DFT results

According to GGA-PBEsol, an adsorbed Pt 4-mer on O-modified Ru(0001) (2×2 adlayer, θ = 1/4, hcp threefold sites) (unreacted adsorbed state) (remark: the same calculation in r2SCAN+rVV10 missed its lab check; a larger cell may hold a lower, longer shape; rests on an intact structure that is metastable against reacting with the surface) has an energy of the heaped or upright form less the flat-lying form of 0.44 eV.
According to ωB97M-V//ωB97X-D3(BJ), TaOF3⁻(g) → TaOF2⁻(g) + F(g) (remark: not checked against measurements) has a dissociation energy at 0 K of 5.65 eV.
According to r2SCAN+rVV10, the reaction N-H* + AlMe3 → N-AlMe2* + CH4 (first ligand exchange) on β-Si3N4(0001) terminated with 6.0 NH2 and 6.0 NH groups per nm² (surface cell area 1.50 nm²) has a change in activation energy on including ZPE, with the adsorbed state as the initial state of -0.09 eV, a change in the transition-state energy on including ZPE, versus separated reactants of -0.02 eV, a ZPE shift of the initial-state adsorption energy (before reaction) of 0.07 eV and a ZPE contribution to the overall reaction energy, with reactants and products both at infinite separation of 0.02 eV.
According to LDA, a (001)-oriented SrTiO3/LaAlO3 perovskite superlattice (repeat unit of 3 then 1 cation planes, zero applied stress, space group P4bm, axes a ≤ b of the pseudocubic cell) (remark: not checked against measurements) has a unit cell parameter a of 3.815 Å, a lattice constant b of 3.815 Å, a cell length c of 3.858 Å, a V/Z of 56.14 Å3 and an average bond angle at the anions bridging octahedra of 170.5 deg.
According to ωB97X-D3(BJ), gaseous SnCl2(AsH3)⁺ (doublet, cation of: (arsine)dichlorotin) has a Hirshfeld charge of the tin atom of 0.59 e, a partial charge per Cl atom (Hirshfeld) of -0.08 e, a Hirshfeld charge on the arsine ligand of 0.57 e, a Hirshfeld spin density on Sn of 0.57, a Hirshfeld ρs per Cl atom of 0.15 and a Hirshfeld spin population on the arsine ligand of 0.13.
According to transition-state theory on HSE06-D3(BJ)//r2SCAN+rVV10 with a CCSD(T) cluster correction, the reaction GeH3CH3(g) → GeH2CH3* + H* (dissociative adsorption) at two bonded surface atoms (bare Si and bare Si) on H/Si(110) surface, H-covered everywhere but the reaction site (surface cell area 1.25 nm²) (remark: r2SCAN+rVV10 missed its lab check on barriers) has a common logarithm of the barrier-crossing frequency per free site, in s⁻¹, from the gas at 1 Torr and 400 °C of 1.1, a common logarithm of the barrier-crossing frequency per free site, in s⁻¹, from the gas at 1 Torr and 600 °C of 1.3, a common logarithm of the barrier-crossing frequency per free site, in s⁻¹, from the gas at 1 Torr and 800 °C of 1.4, a common logarithm of the barrier-crossing frequency per free site, in s⁻¹, from the gas at 1 Torr and 1000 °C of 1.5, a common logarithm of the rate constant in s⁻¹ for the adsorbed reactant to cross the barrier at 400 °C of 8.7 and a common logarithm of the rate constant in s⁻¹ for the adsorbed reactant to cross the barrier at 600 °C of 9.6.
At the r2SCAN+rVV10 level, the reaction Si-O + H2O → Si-OH + H-O of one molecule with one Si-O bond in Y2Si2O7 in the amorphous state (at one 1.62 Å bond picked for a low transition state, with the attacked Si bonded to 4 O, and the leaving O to 1 Si and 2 Y at angles of 94° and 126° to the bond, with the molecule beside it, before it reacts) (remark: a learned potential made the glass; other bonds change too) shows a separation between the Si under attack and the departing O of 1.63 Å, a Si···O separation of the attacked centre and the guest molecule's O of 3.09 Å, an interatomic distance between the reacting molecule's O and the migrating H of 0.97 Å and a distance of the transferred hydrogen atom from the leaving oxygen atom of 2.57 Å.
At the r2SCAN+rVV10 level, wurtzite AlN with Ca on 8.33% of the cation sites and Hf on 8.33% of the cation sites ((0001) film at -1% biaxial strain, one quasi-random Al40Ca4Hf4N48 cell) shows a calculated density of 4.104 g/cc, an effective polar phonon frequency (⊥ c) of 630 1/cm and an ω_eff,∥ of the polar phonons (∥ c) of 554 1/cm.
At the ωB97M-V//ωB97X-D3(BJ) level, the gas-phase dissociative electron attachment e⁻ + ZrCpCl2 → ZrCpCl + Cl⁻ (remark: not checked against measurements) shows a thermodynamic threshold (T = 0 K) of 1.59 eV.
At the r2SCAN+rVV10 level, one Cl2 molecule in Si46N32C26H28 model of a-SiCN:H at 21 at% H (remark: not checked against measurements; the glass is a bond-switching model; for the intact gas, which may also react with the glass; in some cells the gas is partly an ion, which semilocal DFT favours) shows an incorporation energy at the lowest-energy site (relative to the isolated gas species, negative if bound, median of 5 supercells) of -0.31 eV and a zero-point-corrected solution energy at the lowest-energy site (gas-phase reference, negative when bound, median over 5 cells) of -0.28 eV.
According to ωB97M-V//ωB97X-D3(BJ), the gas-phase dissociative ionization e⁻ + HfEt(NMe2)2 → HfEt(NMe2)⁺ (rearranged) + NMe2 + 2 e⁻ (remark: not checked against measurements) has a thermodynamic threshold (T = 0 K) of 9.68 eV.
At the r²SCAN level, an O atom (bonded to 3 In; 3.87 Å from the defect) at an O vacancy (charge 0; the missing O was bonded to 2 Ga and 3 Zn; nearest metals Zn at 1.7 Å, Ga at 1.7 Å, Ga at 2.3 Å, Zn at 2.4 Å and Zn at 2.5 Å) in low-density amorphous InGaZnO4 (5.53 g/cm³) (remark: not checked against measurements; a learned potential made the glass; with the core hole its sign may differ) shows a ΔEB(O 1s, initial state) with respect to the pristine-film O average of -0.02 eV and an O 1s binding energy shift in the initial-state approximation, relative to the same atom without the defect of -0.04 eV.
According to transition-state theory on HSE06-D3(BJ)//r2SCAN+rVV10, the reaction [C5H9O2]* + HfCl4 → Cl* + [C5H9O2]HfCl3 at a full inhibitor layer of pivalic acid (bound by tBuCOOH + OH* → C5H9O2* + H2O; 2.8 per nm²), less one molecule per cell, on OH-terminated amorphous SiO2 (4.1 OH nm⁻²) (surface cell area 1.45 nm², p = 10 Pa) (remark: not checked against measurements; one patch of a glass that a learned potential made; the slab has a lower form; with estimated vibrations) has a log10 of the net rate per site in s⁻¹ at 150 °C, ignoring competing reactions of -7.4, a log10 of the net rate per site in s⁻¹ at 250 °C, ignoring competing reactions of -4.5 and a log10 of the net rate per site in s⁻¹ at 350 °C, ignoring competing reactions of -3.8.
At the rev-vdW-DF2//r2SCAN+rVV10 level, the reaction O-H* + PCl3 → O-PCl2* + HCl on amorphous HfO2 with 6.7 OH per nm² (1.19 nm² cell) (remark: r2SCAN+rVV10 missed its lab check on barriers; one patch of a glass that a learned potential made; other bonds change too) shows an activation barrier from the adsorbed state of 0.46 eV and a ΔETS (vs. separated reactants) of -0.22 eV.
At the transition-state theory on rev-vdW-DF2//r2SCAN+rVV10 level, the reaction O-H* + MoCl5 → O-MoCl4* + HCl at a full inhibitor layer of acetic acid (bound by AcOH + OH* → C2H3O2* + H2O; 4.1 per nm²), less one molecule per cell, on OH-terminated amorphous TiO2 (4.1 OH nm⁻²) (surface cell area 1.46 nm², p = 10 Pa) (remark: not checked against measurements; from a constrained structure, not a true saddle; one patch of a glass that a learned potential made; with estimated vibrations) shows an Arrhenius activation energy of the reaction from the adsorbed state at 400 °C of 0.23 eV, a lg(k/s⁻¹) for the reaction starting from the adsorbed state, 400 °C of 11.5 and a base-10 logarithm of the reactive sticking coefficient, 400 °C of -0.3.
At the RPBE level, an ordered substitutional alloy with Ge occupying 1/8 of the Al sites in AlN in P63mc, hexagonal (hexagonal wurtzite, P3m1-symmetric Al7GeN8 cell with no net charge, stretched along [0001], free of lateral and shear stress) (remark: not checked against measurements; earlier instabilities weren't tested) shows an ideal tensile strength (ITS, first local maximum in true stress) of 26.1 GPa, an engineering tensile strain at peak stress of 13.1 % and an ideal tensile strength change (σ_alloy − σ_host)/σ_host of -26.5 %.
According to CCSD(T)//PBE0-D3(BJ), the gas-phase reaction Si(iBu)(OMe)3 → Si(OMe)3 + iBu has a bond dissociation enthalpy, ΔH_298 of 394.5 kJ/mol.
According to DD-PBE0 on r2SCAN+rVV10 geometries, rutile-phase TiO2 with 1 substitutional Zr on the Ti sublattice per 8-formula-unit supercell (fully strained epitaxial (101) film on SnO2, P1 phase) (remark: not checked against measurements; for one orientation of the dopants) has a calculated bandgap of 3.5 eV.
At the RPBE//rev-vdW-DF2 level, Ir–CO bond cleavage in adsorbed Ir(CO), giving Ir* + CO*, on Ir(211) shows an activation barrier relative to the adsorbed reactant of 0.52 eV.
According to r2SCAN molecular dynamics, one impact of a neutral 8 eV He atom on clean (100) surface of tungsten (incident along the normal, on a line that passes 0.35 Å from W 1.5 Å below the top and 1.87 Å from W 3.1 Å below the top, slab at 0 K) (remark: not checked against measurements; one trajectory, not a mean) has a N_broken (slab bonds, final) of 0.00.
At the PBE0-D3(BJ)//ωB97X-D3(BJ) level, the gas-phase dissociative ionization e⁻ + Ga(GeH3)Cl2 → GaCl2 + GeH3⁺ + 2 e⁻ (remark: not checked against measurements) shows a thermodynamic threshold (T = 0 K) of 10.79 eV.
At the RPBE//r2SCAN+rVV10 level, the reaction In* + F* + H(Me2amd)(g) → In(Me2amd)* + HF(g) (Me2amd = N,N'-dimethylacetamidinate) at a top In atom (originally bonded to 6 F) on (01-12) InF3 (surface unit cell of 1.17 nm²) (remark: not checked against measurements) shows a reaction energy ΔE for taking up the ligand of 0.12 eV.
According to r2SCAN+rVV10, antipolar orthorhombic ZrO2 (Pbca) with 6.25 cat.% La, 6.25 cat.% Ga and charge-compensating oxygen vacancies (3.12% of O sites) (unstressed, disorder represented by a single Zr28La2Ga2O62 quasirandom cell) has an effective coordination number around La of 6.8, an average length of bonds to La of 2.413 Å, an effective coordination number around Zr of 6.5, an average length of bonds to Zr of 2.141 Å, an effective coordination number around Ga of 5.4 and an average length of bonds to Ga of 1.991 Å.
At the r2SCAN+rVV10 level, layered hexagonal (held flat) AlN with Zn on 16.7% of the cation sites and Zr on 16.7% of the cation sites (stress-free, one quasi-random Al32Zn8Zr8N48 cell) shows a cell volume normalised by the number of cation sites of 21.69 Å3 and a c-to-a ratio of 1.288.
According to HISS, an O vacancy with added 2 H near the interface of amorphous SiO2 on amorphous InGaZnO4 (model 2) (1.3 Å into the amorphous InGaZnO4 from interface 2) (remark: one site in one model; a lower structure may be missing; the passivant doesn't stay bonded at the defect; an unsure charge correction; not checked against measurements) has a ΔE_pass relative to H2 molecules, EF at mid-gap of a-InGaZnO4 (negative = exothermic) of -3.53 eV.
At the r2SCAN+rVV10 level, diffusion of the Al self-interstitial along the coincidence interface of Al-terminated θ-CuAl2(001) with two sheets of graphene (3:20 surface unit cell match, twist angle 15°, graphene strain 3.5% and -0.4%) (remark: the same calculation in r2SCAN missed its lab check; an idealized interface; the defect's lowest form includes an antisite, and might come apart) shows an E_seg relative to the same defect in bulk CuAl2 (negative = bound) of -0.51 eV.
According to RPBE ΔSCF on r2SCAN+rVV10 geometries, a C atom (bonded to 3 H and S) of intact adsorbed MeSH on bare CoSi2(111) slab whose topmost trilayer is Si–Co–Si (surface coverage 0.91 nm⁻²) (remark: not checked against measurements) has a core-level C 1s binding-energy shift (relative to C bonded to 3 H and S in gaseous MeSH, after adding the adsorbate-free surface's work function) of -1.70 eV.
According to harmonic transition-state theory on rev-vdW-DF2, the decomposition of the SiO adsorbate to O and Si adatoms on aluminum-terminated Al3Ti(110) (remark: this method missed its lab check on barriers; no saddle, as the path falls straight to the products) has a log10 of the reverse rate constant in s⁻¹ at 300 °C, per site at unit coverages of 5.5 and a common logarithm of the reaction probability per molecule striking the surface from the gas at 300 °C of 0.0.
At the r²SCAN level, an O atom (bonded to 4 In; 3.73 Å from the defect) at interstitial H (charge +1; as a hydroxyl; nearest metals Ga at 2.5 Å, Ga at 2.5 Å, In at 2.6 Å, Ga at 2.7 Å and In at 3.1 Å) in amorphous phase of In-Ga-Zn-O with 2:2:1 cation stoichiometry (remark: such values missed their lab check; a learned potential made the glass) shows a ¹⁷O quadrupolar coupling constant C_Q of -2.92 MHz and a ηQ of 0.56.
According to r2SCAN with semicore states, an O atom (bonded to 3 Ga at 1.86 to 1.88 Å) in Ga2O3 in the amorphous state (defect-free, melt-quenched sample 3) (remark: such values missed their lab check; a learned potential made the glass) has a ¹⁷O quadrupolar coupling constant C_Q of 6.47 MHz.
According to r²SCAN, substitutional Si on the Ru site at the Σ3 (111)[1-10] symmetric tilt grain boundary of CsCl-type RuAl (solute coverage of one atom per 0.62 nm²) (remark: not checked against measurements) has an energy change on moving the solute from a substitutional site in bulk RuAl to the most stable segregation site of -1.38 eV.
According to r2SCAN+rVV10, a short-circuited Mo(110)/Hf0.5Zr0.5O2(001)/Mo(110) capacitor with a polar Pca2_1 film (8 cation planes thick, ordered alloy, bcc Mo strained to fit the film, abrupt single-domain model, polarization counted from cubic fluorite, polarized from bottom to top, with one O vacancy between cation planes 3 and 4 from the bottom, on a site that is fourfold in the bulk, one per 79 Å², neutral cell, planes counted from the interface that the polarization points away from) (remark: not checked against measurements) has a defect-induced band shift in cation layer 1 with respect to the Fermi level of 0.01 eV, a defect-induced band shift in cation layer 2 with respect to the Fermi level of 0.02 eV, a defect-induced band shift in cation layer 3 with respect to the Fermi level of 0.11 eV, a defect-induced band shift in cation layer 4 with respect to the Fermi level of 0.12 eV, a defect-induced band shift in cation layer 5 with respect to the Fermi level of 0.02 eV and a defect-induced band shift in cation layer 6 with respect to the Fermi level of 0.02 eV.